HISS gives an O vacancy with added F near the interface of SiO2 on the polar faces of 4H-SiC (2.6 Å into the amorphous SiO2 from interface 1, the Si face, (0001), of 4H-SiC against SiO2) (remark: one site in one model; the passivant doesn't stay bonded at the defect; a nearby site is lower; a lower state of another sort isn't counted; the same calculation in HSE06 missed its lab check) a (+1/0) charge transition level above the VBM of 4H-SiC of 2.02 eV and a (0/-1) charge transition level above the VBM of 4H-SiC of 3.03 eV. TASK predicts that interstitial C near the interface of Al2O3 on 4H-SiC(0001) (2.8 Å into the amorphous Al2O3 from interface 1, the Si face, (0001), of 4H-SiC against Al2O3, bonded to 1 Al + 2 O at charge +2, bonded to 2 Al + 1 H + 1 O at charge -2) (remark: one site in one model; a metastable level in HSE06; its depth differs with its charge; the same calculation in HSE06 missed its lab check) has a (+2/+1) charge transition level above the VBM of 4H-SiC of 0.72 eV.